DFT results

- 4H-SiC [#186], Fe interstitial defect (Fe_{i}), net magnetization 3 μB (q = +1), 2 μB (q = 0), metastable geometry for q = 0: r2SCAN (remark: such values missed their lab check) Franck–Condon energy EFC in final charge state +1, from the ground-state geometry of initial charge state 0 0.51 eV, SHR in charge state +1, from the geometry of charge state 0 12, effective phonon energy ħΩ in charge state +1, along the +1/0 configuration coordinate 36 meV, Franck–Condon energy EFC in final charge state 0, from the ground-state geometry of initial charge state +1 0.35 eV, SHR in charge state 0, from the geometry of charge state +1 9.1, effective phonon energy ħΩ in charge state 0, along the +1/0 configuration coordinate 31 meV
- α-quartz SiO2 [#154], substitutional Br on the O site (Br_{O}), overall spin moment 0 μB when the defect charge is +1, 1 μB when it is 0: HSE06 (remark: from an extrapolated curve; such values missed their lab check) Franck–Condon energy EFC in final charge state 0, from the ground-state geometry of initial charge state +1 4.07 eV
- monoclinic InGaZnO4 [#10], vacancy-vacancy pair (V_{O}–V_{Ga}), cation-ordered structure, O site coordinated by 2 Ga + 2 Zn, average distance 2.03 Å, total magnetic moment 1 μB for q = +2 and 2 μB for q = +1, metastable configuration for q = +1: DD-r2SCAN (remark: one charge is never the lowest (negative U); such values missed their lab check) Franck–Condon energy EFC in final charge state +2, from the ground-state geometry of initial charge state +1 1.52 eV, SHR in charge state +2, from the geometry of charge state +1 64, effective phonon energy ħΩ in charge state +2, along the +2/+1 configuration coordinate 21 meV, effective phonon energy ħΩ in charge state +1, along the +2/+1 configuration coordinate 20 meV, full width at half maximum of the emission band at 0 K for hole capture at charge +1 0.50 eV
- diamond cubic Si [Fd-3m], Cl on Si's site, net spin 1 μB at charge +2 and 0 μB at charge +1: r2SCAN (remark: the spin is unsure; may be a broken-symmetry spin state; one charge would lose its carrier to a band; such values missed their lab check) Franck–Condon energy EFC in final charge state +2, from the ground-state geometry of initial charge state +1 0.06 eV, SHR in charge state +2, from the geometry of charge state +1 3.0, effective phonon energy ħΩ in charge state +2, along the +2/+1 configuration coordinate 18 meV, Franck–Condon energy EFC in final charge state +1, from the ground-state geometry of initial charge state +2 0.04 eV, SHR in charge state +1, from the geometry of charge state +2 2.6, effective phonon energy ħΩ in charge state +1, along the +2/+1 configuration coordinate 17 meV
- monoclinic HfO2 [#14], H-Zr pair (H_{i}–Zr_{Hf}), overall spin moment 0 μB when the defect charge is +1, 1 μB when it is 0: DD-r2SCAN (remark: one charge is never the lowest (negative U); from an extrapolated curve; such values missed their lab check) Franck–Condon energy EFC in final charge state 0, from the ground-state geometry of initial charge state +1 0.85 eV, SHR in charge state 0, from the geometry of charge state +1 18
- hexagonal GaN, N self-interstitial (N_{i}), overall spin moment 1 μB when the defect charge is +2, 2 μB when it is +1: HISS (remark: such values missed their lab check) Franck–Condon energy EFC in final charge state +2, from the ground-state geometry of initial charge state +1 1.05 eV, SHR in charge state +2, from the geometry of charge state +1 28, effective phonon energy ħΩ in charge state +2, along the +2/+1 configuration coordinate 34 meV, Franck–Condon energy EFC in final charge state +1, from the ground-state geometry of initial charge state +2 1.29 eV, SHR in charge state +1, from the geometry of charge state +2 31, effective phonon energy ħΩ in charge state +1, along the +2/+1 configuration coordinate 39 meV
- monoclinic ZrO2, substitutional Ge on the Zr site (Ge_{Zr}), overall spin moment 1 μB when the defect charge is +1, 0 μB when it is 0: r2SCAN (remark: from an extrapolated curve; such values missed their lab check) Franck–Condon energy EFC in final charge state +1, from the ground-state geometry of initial charge state 0 0.61 eV, SHR in charge state +1, from the geometry of charge state 0 14
- beta-Si3N4 [#176], H-C pair (H_{i}–C_{Si}), net magnetization 1 μB (q = 0), 0 μB (q = -1), metastable geometry for q = 0: DD-r2SCAN (remark: it has rearranged away from the named sites; one charge is never the lowest (negative U); such values missed their lab check) Franck–Condon energy EFC in final charge state 0, from the ground-state geometry of initial charge state -1 0.95 eV, SHR in charge state 0, from the geometry of charge state -1 12, effective phonon energy ħΩ in charge state 0, along the 0/-1 configuration coordinate 74 meV, Franck–Condon energy EFC in final charge state -1, from the ground-state geometry of initial charge state 0 1.01 eV, SHR in charge state -1, from the geometry of charge state 0 11, effective phonon energy ħΩ in charge state -1, along the 0/-1 configuration coordinate 83 meV
- wurtzite AlN, Al vacancy (V_{Al}), overall spin moment 2 μB when the defect charge is -1, 1 μB when it is -2: HSE06 (remark: such values missed their lab check) Franck–Condon energy EFC in final charge state -1, from the ground-state geometry of initial charge state -2 0.67 eV, SHR in charge state -1, from the geometry of charge state -2 10, effective phonon energy ħΩ in charge state -1, along the -1/-2 configuration coordinate 54 meV, Franck–Condon energy EFC in final charge state -2, from the ground-state geometry of initial charge state -1 0.68 eV, SHR in charge state -2, from the geometry of charge state -1 10, effective phonon energy ħΩ in charge state -2, along the -1/-2 configuration coordinate 58 meV
- cubic C [#227], Ni at a substitutional site (Ni_{C}), overall spin moment 2 μB when the defect charge is 0, 3 μB when it is -1: HSE06 (remark: the spin is unsure; such values missed their lab check) Franck–Condon energy EFC in final charge state 0, from the ground-state geometry of initial charge state -1 0.20 eV, SHR in charge state 0, from the geometry of charge state -1 4.1, effective phonon energy ħΩ in charge state 0, along the 0/-1 configuration coordinate 48 meV, Franck–Condon energy EFC in final charge state -1, from the ground-state geometry of initial charge state 0 0.21 eV, SHR in charge state -1, from the geometry of charge state 0 4.2, effective phonon energy ħΩ in charge state -1, along the 0/-1 configuration coordinate 50 meV
- beta-Ga2O3, Tc substituting for Ga, on the Ga site with 6 O neighbours at a mean 2.00 Å, net spin 3 μB at charge +1 and 2 μB at charge 0: r2SCAN (remark: from an extrapolated curve; such values missed their lab check) Franck–Condon energy EFC in final charge state 0, from the ground-state geometry of initial charge state +1 0.73 eV, SHR in charge state 0, from the geometry of charge state +1 13
- corundum (Al2O3), Rh interstitial defect (Rh_{i}), overall spin moment 1 μB when the defect charge is +2, 2 μB when it is +1: r2SCAN (remark: such values missed their lab check) Franck–Condon energy EFC in final charge state +2, from the ground-state geometry of initial charge state +1 1.46 eV, SHR in charge state +2, from the geometry of charge state +1 19, effective phonon energy ħΩ in charge state +2, along the +2/+1 configuration coordinate 68 meV, Franck–Condon energy EFC in final charge state +1, from the ground-state geometry of initial charge state +2 1.60 eV, SHR in charge state +1, from the geometry of charge state +2 21, effective phonon energy ħΩ in charge state +1, along the +2/+1 configuration coordinate 68 meV